DFT results

With DFT-PBEsol, we obtain for Ge substituting for Sb (Ge_Sb) in AlSb (q = -1) a nearest-neighbor Ge–Al distance (4 Al atoms) of 2.48 Å and a Ge–Al bond-stretching force constant (4 nearest Al neighbours) of 5.9 eV/Å².